{"compound": "the reaction MoF* → Mo* + F* on Si-terminated Mo3Si(110) precovered with 14.8 Si per nm²", "system": "1.35 nm² cell", "method": "optB88-vdW//rev-vdW-DF2", "remark": "this method puts whole depositions too far uphill; the surface itself rearranges; the layer rearranges into a higher form than its reference, and a lower one may exist; an adsorbed state may be short-lived; the layer has a lower arrangement that the search missed", "reaction energy E_rxn, non-interacting separate adsorbates [eV]": -0.19}
{"compound": "monocation [Zn(C6H8N3O2)(H2O)3]⁺ in water solution", "system": "octahedral, singlet, ligand bound by 1 amine N, 1 carboxyl O and 1 ring N, protonated at ring N; ligand, in any protonation state: L-histidinate", "method": "ωB97M-V/SMD//B3LYP-D4 with no outer waters", "net atomic charge of zinc from intrinsic atomic orbitals [e]": 1.54, "intrinsic atomic orbital charge on the L-histidinate ligand [e]": -0.73, "mean net charge per inner-sphere water molecule in the intrinsic atomic orbital basis [e]": 0.06, "IAO partial charge of the most positively charged hydrogen atom [e]": 0.432}
{"compound": "hafnium dioxide", "space_group": "Pca21, #29", "system": "defect pair of a C-for-O substitution and a Ti-for-Hf substitution (C_O–Ti_Hf), charge +1, spin 1/2, on the O site with 3 Hf at a mean 2.10 Å, about C1 symmetry, nucleus: Hf with 7 O at 2.04 to 2.42 Å, 3.23 Å from the atom with the most spin", "method": "DD-PBE0 on HSE06 geometries", "remark": "hardly checked against measurements for such a metal; this charge is never the stable one; the electron may be partly the host's own; the isotropic part lacks core polarization", "A_iso(¹⁷⁷Hf) [MHz]": 24.9, "¹⁷⁷Hf dipolar HFC A_dip (A∥ = A_iso + 2A_dip) [MHz]": 1.45}
{"compound": "PH3(ads) on the clean (001) surface of tetragonal W2N isotypic with β-Mo2N", "system": "not dissociated, surface concentration 0.68E14 cm-2", "method": "rev-vdW-DF2", "remark": "the same calculation in r2SCAN+rVV10 missed its lab check; the surface is metastable, as it has a lower form; at best metastable, as a reacted form is lower in r2SCAN+rVV10", "adsorption energy E_ads (negative = exothermic) [eV]": -1.44}
{"compound": "luzonite Ga0.75Al0.25As", "system": "Cr-for-Al substitution (Cr_Al), ordered alloy", "method": "r²SCAN with HSE06 band edges", "remark": "less sure for a partly filled d or f shell; a charge may not be stable; this method missed its lab check", "trap level E_t − E_v (-1/-2) [eV]": 1.57, "trap depth E_c − E_t (-1/-2) [eV]": 0.10}
{"compound": "the aqueous equilibrium [Sn(NH2OH)(H2O)4]²⁺ + NH2OH ⇌ [Sn(NH2OH)2(H2O)2]²⁺ + 2 H2O", "system": "ligand, in any protonation state: hydroxylamine", "method": "ωB97M-V/SMD//B3LYP-D4 with no outer waters", "remark": "this method missed its lab check; the method's mean absolute error on like measurements is 9.3 log units", "log10 of the stability constant at 25 °C": 3.7, "ΔG°_rxn(25 °C) [kJ mol⁻¹]": -21.2}
{"compound": "H_i in a-In-Ge-O (In:Ge = 5:1)", "system": "155-atom model no. 2", "method": "DFT-HSE06", "remark": "a learned potential made the glass; the activation energy is too high, to judge by measurements on In-Ga-Zn oxides; corrected for the glass's own relaxation", "long-range diffusion barrier relative to the most stable site, q = +1 [eV]": 1.44}
{"compound": "Cr adatom on bare NiAl(110)", "method": "transition-state theory on RPBE with r²SCAN+rVV10's prefactor", "remark": "the same calculation in r2SCAN+rVV10 missed its lab check on barriers", "Γ_hop per path in the second easiest direction at 25 °C [s⁻¹]": 4.5e+06, "Γ_hop per path in the second easiest direction at 100 °C [s⁻¹]": 6.1e+07, "Γ_hop per path in the second easiest direction at 250 °C [s⁻¹]": 1.2e+09, "Γ_hop per path in the second easiest direction at 400 °C [s⁻¹]": 6.3e+09}
{"compound": "densified amorphous SiO2", "system": "reaction Si-O + HCl → Si-Cl + H-O of one molecule with one Si-O bond, at one 1.65 Å bond picked for a low transition state, with the attacked Si bonded to 4 O, and the leaving O to 2 Si at an angle of 116° to the bond", "method": "PBE0-D3(BJ) on r²SCAN+rVV10 geometries", "remark": "the same calculation in r2SCAN+rVV10 missed its lab check on reaction energies; the glass is a bond-switching model", "reaction energy ΔE referenced to the isolated molecule and the bare glass, negative if favorable [eV]": 0.34}
{"compound": "RhCl(PF3)2 on Rh(111) with 7.6 preadsorbed CO per nm²", "system": "1.57 nm² surface supercell", "method": "optB88-vdW//rev-vdW-DF2", "remark": "the same calculation in rev-vdW-DF2 missed its lab check on clean surfaces; it may split as it lands", "adsorption energy penalty vs. the clean surface (positive = weaker binding) [eV]": 0.61}
{"compound": "w-aluminum nitride", "system": "defect pair of an O-for-N substitution and a S-for-N substitution (O_N–S_N), charge +1, spin 1/2, about C1 symmetry, nucleus: S with 4 Al at 2.21 to 2.28 Å, part of the defect, 2.28 Å from the atom with the most spin", "method": "DFT-HSE06", "remark": "this charge is never the stable one", "³³S NQCC [MHz]": -1.25, "electric field gradient asymmetry parameter": 0.26, "net unpaired spin inside the atomic Voronoi polyhedron [electrons]": -0.001, "local p-channel spin population (PAW-sphere projection) [electrons]": -0.001}
{"compound": "gas-phase dissociative electron attachment e⁻ + SeCl(NHtBu) → Se(NHtBu)⁻ + Cl", "method": "r²SCAN-D4//ωB97X-D3(BJ)", "remark": "not checked against measurements", "thermochemical threshold at 0 K [eV]": 1.29}
{"compound": "pentatitanium trisilicide", "space_group": "P63/mcm, #193", "system": "Fe diffusion via vacancies, at a Ti lattice site with a paired Ti vacancy, rich limits bounded by the pure elements or by spontaneously forming vacancies, no competing compounds included", "method": "RPBE on r²SCAN geometries", "remark": "the same calculation in r2SCAN missed its lab check; a lower path may be missing; diffusion in real samples may be far faster", "activation energy for diffusion including vacancy formation in the titanium-rich limit [eV]": 5.18, "activation energy for diffusion including vacancy formation in the silicon-rich limit [eV]": 3.97}
{"compound": "interfacial Pt in the Cu(111)/Ta-TaN(0001) coincidence interface (Ta-terminated TaN, WC structure type)", "system": "solute on the most open Cu site, one per 0.66 nm², 4:3 cell match, 30° rotation, TaN strain -0.6% and -0.6%", "method": "DFT-r2SCAN", "remark": "not checked against measurements; an idealized interface, with no sites tried inside the TaN", "segregation energy ΔE_seg from a bulk Cu substitutional site (negative if bound) [eV]": -0.39}
{"compound": "Mo-site-doped 2H-MoS2 (P63/mmc) with an atomic ratio W/(Mo + W) of 4.17% (7.7×10²⁰ cm⁻³)", "system": "bulk layered structure, periodically repeated neutral impurities, r2SCAN+rVV10 lattice of the pure host, spin-orbit coupling not included", "method": "LAK on r²SCAN+rVV10 geometries", "remark": "not checked against measurements", "electron–dopant scattering potential (rms matrix element × cell volume) for states 1.32 Å⁻¹ apart and 0.00 eV from the band edge [eV Å³]": 26}
{"compound": "V", "space_group": "Im-3m", "system": "F migration by the interstitial mechanism", "method": "r²SCAN+rVV10 + harmonic transition-state theory on rescaled r²SCAN geometries and vibrations", "remark": "not checked against measurements; run without spin, though r2SCAN would give the crystal moments", "log10 diffusivity (m²/s, T = 100 °C)": -16.8, "log10 diffusivity (m²/s, T = 400 °C)": -12.5, "log10 diffusivity (m²/s, T = 800 °C)": -10.5, "activation energy for diffusion from the Arrhenius slope at 400 °C [eV]": 0.71, "log₁₀[D₀/(m² s⁻¹)] at 400 °C": -7.1}
{"compound": "amorphous In-Ga-O with In:Ga = 2:1", "system": "In atom (bonded to 5 O; 2.89 Å from the defect) at interstitial H (charge -1; as H on metal; nearest metals In at 1.8 Å, In at 1.9 Å, In at 2.9 Å, In at 3.0 Å and Ga at 3.7 Å)", "method": "DFT-r2SCAN", "remark": "not checked against measurements; a learned potential made the glass; usually not the lowest form at this charge; without the cell's charged background, about 0.2 eV higher per unit of positive charge; with the core hole its sign may differ", "initial-state ΔBE(In 1s) vs. the In mean in the defect-free film [eV]": -0.08, "In 1s binding energy shift in the initial-state approximation, relative to the same atom without the defect [eV]": -0.37}
{"compound": "wurtzite GaN", "space_group": "P63mc", "system": "Li on Ga's site next to Sc on Ga's site, net spin 3 μB at charge +1 and 2 μB at charge 0", "method": "DFT-HSE06", "remark": "the same atoms are lower as another defect; the spin is unsure; the carrier changes its orbital on the way; from an extrapolated curve; such barriers missed their lab check, and real ones can be far lower", "classical hole-capture energy barrier from the crossing of the configuration-coordinate curves, initial charge 0 [eV]": 0.12, "E_b (Marcus), hole capture, q = 0 [eV]": 0.12}
{"compound": "formation of [GeF3]⁻ from [GeF2(H2O)] and F⁻ in water with release of H2O", "method": "r²SCAN-D4/SMD//B3LYP-D4 with 12 explicit outer waters", "remark": "the same calculation in ωB97M-V/SMD missed its lab check; the method's mean absolute error on like measurements is 2.9 log units", "log10 of the stability constant at 25 °C": 2.0}
{"compound": "OH-terminated amorphous InGaZnO4 (6.9 OH nm⁻²)", "system": "gain peak (mostly the O-H stretch of OH bonded to Ga and Hf) in the infrared difference spectrum (after less before, reacting groups only, field normal to the surface, 20 cm-1 line width) of the step O-H* + HfCl4 → O-HfCl3* + HCl, 1.2 nm² supercell", "method": "r²SCAN+rVV10", "remark": "not checked against measurements; one small patch, and a learned potential made the glass; the product may have lower forms", "infrared intensity per cell of a single line as high as the gain peak [km/mol]": 3.3}
{"compound": "a-InGaZnO (In:Ga:Zn = 3:2:1)", "system": "In atom (bonded to 6 O at 2.14 to 2.27 Å), pristine structure from quench run 7", "method": "DFT-r2SCAN", "remark": "such values missed their lab check, which had only other elements; a learned potential made the glass", "C_Q (e²qQ/h) of ¹¹⁵In [MHz]": -60, "quadrupolar asymmetry parameter η_Q": 0.48}
{"compound": "4H-silicon carbide", "space_group": "P63mc, #186", "system": "defect pair of a Ga-for-Si substitution and a Ga-for-Si substitution (Ga_Si–Ga_Si), 4H polytype, charge -1, spin 1/2, on the hexagonal site of Si and the hexagonal site of Si, about Cs symmetry, nucleus: C with 3 Si at 1.85 to 1.87 Å and 1 Ga at 2.03 Å, 3.14 Å from the atom with the most spin, mean of 2 alike", "method": "r²SCAN on HSE06 geometries", "remark": "in a test radical the isotropic part was over 25% off the all-electron value", "¹³C isotropic hyperfine parameter a_iso [MHz]": 23.5, "axial component b of the carbon-13 hyperfine tensor (A∥ = a + 2b) [MHz]": 12.3}
{"compound": "(Zn, Si)-codoped w-AlN with Zn on 16.7% and Si on 16.7% of cation sites", "system": "(0001)-oriented film at +3% epitaxial strain, biaxial, one Al32Zn8Si8N48 special quasirandom structure, uniform switching through the hexagonal layered (h-BN-type) phase", "method": "HSE06 on r²SCAN+rVV10 geometries", "remark": "not checked against measurements", "energy barrier to polarisation reversal, ΔE_b [meV per formula unit]": 323.2}
{"compound": "free-standing Hf0.5Zr0.5O2 slab (parent phase: polar orthorhombic Pca21, orientation: (011), cation layers: 8)", "system": "polar c axis, alternating Hf/Zr planes, 3 × (O → 2 F) per 37 Å² surface cell on each side", "method": "PBEsol on r²SCAN+rVV10 geometries", "remark": "not checked against measurements; includes the effect of the field from its faces' net charge", "E − E_ref (ref.: bulk monoclinic P21/c with isolated HF and H2O at 0 K) [meV per cation]": -151.7}